Calculated properties

Compound, Space group, Method, Result
Lu3PtAl3Si2, P-62m, DFT-r2SCAN, ⟨q_Bader⟩(Lu) 1.52 e; ⟨q_Bader⟩(Pt) -3.99 e; ⟨q_Bader⟩(Al) 1.47 e; ⟨q_Bader⟩(Si) -2.49 e
Ag2TeSe, Cm, r2SCAN+rVV10, silver 4d density of states at the Fermi energy per eV per silver atom 0.056; tellurium 5s density of states at the Fermi energy per eV per tellurium atom 0.011; tellurium 5p density of states at the Fermi energy per eV per tellurium atom 0.35; selenium 4p density of states at the Fermi energy per eV per selenium atom 0.24
C3H8NO6PZn, P21/c, r2SCAN+rVV10, electron m* (∥ b) 0.66 m_e; effective mass of electrons along the crystallographic c axis 0.70 m_e; electron effective mass perpendicular to the bc plane 5.1 m_e
ScHfSe3, C2/m, DFT-r2SCAN, average Bader volume of Sc 10.9 Å³; average Bader volume of Hf 13.7 Å³; average Bader volume of Se 30.7 Å³
barium strontium manganese chloride BaSr2MnCl8, P2/m, r2SCAN+U+rVV10, energy above the convex hull 98 meV atom⁻¹; mass density 3.00 g/cc
C11H9FN2O3, P-1, r2SCAN+rVV10, formation enthalpy -0.30 eV per atom
FrAgF3, I4/mcm, DFT-r2SCAN, abs(m_spin) on Ag (SOC) 0.42 μ_B
Mg-Zr-Ir-Pt compound MgZrIrPt, I-4m2, DFT-r2SCAN, interband contribution to ε2 at 3 eV 14; interband contribution to ε2 at 5 eV 11